Compound, Symmetry, System, Functional, Remark, Energy relative to the Cmcm structure [meV/atom]
LaRuC2, Amm2, -, r2SCAN+rVV10, doubtful: it includes the strain energy of another functional's geometry, 26.98
Hf3Fe, "P4/mmm, no. 123", -, LDA, doubtful: it includes the strain energy of another functional's geometry, 70.39
BaIrGa2, Cmmm, -, BEEF-vdW, doubtful: it includes the strain energy of another functional's geometry, 68.29
CuAl, "Pm-3m, no. 221", -, PET-OMat-S (machine-learned potential), -, 17.26
V3C, "Pnma, no. 62", -, mBEEF, doubtful: it includes the strain energy of another functional's geometry, 26.58
BaPdSn2, "Pnma, no. 62", -, AM05, doubtful: it includes the strain energy of another functional's geometry, 90.06
CuO2, "I41/amd, no. 141", -, r2SCAN+rVV10, doubtful: it includes the strain energy of another functional's geometry, -2.52
ScSi2, P6/mmm, -, RPA@r2SCAN, -, 187.0
Hf2FeSi, I-4m2, -, TM, doubtful: it includes the strain energy of another functional's geometry, 47.92
SnSe, "F-43m, no. 216", -, rev-vdW-DF2, -, 310.7
CePt, Pm-3m, -, AM05, doubtful: it includes the strain energy of another functional's geometry, 122.0
CaNiSi2, "Cmmm, no. 65", -, SCAN, doubtful: it includes the strain energy of another functional's geometry, 38.55
B2 YPd, -, -, HSE06, doubtful: it includes the strain energy of another functional's geometry, 37.57
InTe2, "P-3m1, no. 164", -, PET-OMAD-S (machine-learned potential), doubtful: it includes the strain energy of another functional's geometry, 39.59
YGe, P63/mmc, started as wurtzite, HSE06, doubtful: it includes the strain energy of another functional's geometry, 660.1
Cs3H2F, "I4/mmm, no. 139", -, r2SCAN+D3(BJ), -, 1.48